Simulation summary

Compound; Space group; System; Method; Remark; Result
Si3H8* → SiH3SiH2* + SiH3* on CoSi2(111) with Si termination and a PF3 precoverage of 1.8 per nm²; -; slab area 1.12 × 10⁻¹⁴ cm² per cell; harmonic transition-state theory on RPBE//rev-vdW-DF2; -; log10(reaction probability per collision from the gas) at 300 °C, site blocking by the layer ignored -18.2
wurtzite CdSe; -; Nb atom occupying a Cd lattice site; r2SCAN+rVV10 with HSE06 band edges; a further charge may be stable; lowest stable defect charge state 0.00 e
gaseous IrH(hfac)Cl(CO)2; -; hfac: hexafluoroacetylacetonate; ωB97X-D3(BJ); -; electric dipole moment 3.96 D
interstitial B at the IrAl(110)/O-terminated α-quartz SiO2(0001) interface; -; Γ = 1/1.27 atoms/nm², 10:6 interface supercell, twisted by 0°, SiO2 lattice strained 1.4% and -0.6%; RPBE; "the same calculation in r2SCAN missed its lab check; an idealized interface, with no sites tried inside the SiO2; the partner has distorted; the conductor would break within itself first; the fracture surfaces are metastable; the bare oxygen-rich face may have a lower form"; Rice-Wang strengthening energy per solute atom (positive = strengthening, negative = embrittling), solute remaining on the IrAl surface 0.56 eV
fluorine substituting for oxygen in amorphous indium gallium zinc oxide (In:Ga:Zn = 1:4:1); -; at an O site with original bond lengths of 1.87 and 2.10 Å (Ga–O) and 2.18 Å (In–O); HISS; "a learned potential made the glass; not checked against measurements; one site in one model"; Fermi level, counted upwards from the conduction band minimum, at which the ion takes two electrons and parts into a neutral O vacancy and a distant ion (charge +1) 0.74 eV
beta-Ga2O3; C2/m; In on Ga's site next to a vacancy of Ga, charge -3, on the Ga site with 4 O at 1.84 to 1.87 Å, the Ga site with 4 O at 1.84 to 1.87 Å, the Ga site with 4 O at 1.84 to 1.87 Å and the Ga site with 6 O at 1.94 to 2.08 Å, atom: Ga with 6 O at 1.89 to 2.17 Å, part of the defect; r2SCAN ΔSCF; such values missed their lab check, which had only other elements; "Ga 2p core-level binding energy shift relative to the average over Ga sites in the perfect crystal -1.41 eV; Ga 2p initial-state CLS vs. site-averaged Ga in the defect-free host -1.42 eV; ΔEB(Ga 2p) due to final-state effects (vs. site-averaged Ga in the pristine host) 0.01 eV"
Nb occupying a single Si vacancy 0.6 Å below the δ-Ni2Si(100) surface with Ni termination; -; indexed with b < a < c; rev-vdW-DF2; -; "Nb height above the topmost atoms of the clean surface -1.04 angstrom; Nb off-centering distance 0.45 angstrom; r(Nb–nearest Ni) 2.41 angstrom; Bader charge on Nb 1.07 e; largest shift in a host atom's position 0.19 angstrom"
bare (0001) surface of α-Al2O3; -; "surface O atom (bonded to 3 Al, and to Co of the adsorbate; 0.1 Å below the adsorbate-free surface's top heavy atom) beside the adsorbed product of the step CCTBA → CO* + C11H10Co2O5* (CCTBA dissociates at its Co-C bond), 0.73 nm⁻² coverage"; r2SCAN+rVV10; the product may have lower forms; "shortest O–Al bond length 1.77 angstrom; max. O-Al bond distance 1.96 angstrom; O–Co bond length to the adsorbate 2.18 angstrom"